DFT results

Q: What does GFN1-xTB (tight binding) give for monoclinic Ga$_{5}$AlAs$_{6}$ (Cm)?
A: The volume is 23.6 Å^3/atom.

Q: What does PBEsol give for trigonal FePtNi (P3m1) (-2% biaxial strain in the (0001) plane)?
A: The volume is 12.2 Å^3/atom.

Q: What does PBE give for NiCu2Al3 (Fmm2)?
A: The volume is 14.9 Å^3/atom.

Task: estimate the PBEsol result for monoclinic Rb$_{2}$N$_{2}$O$_{3}$Se$_{2}$S (Pm) (+1.6% biaxial strain in the (001) plane).
Answer: volume 24.4 Å^3/atom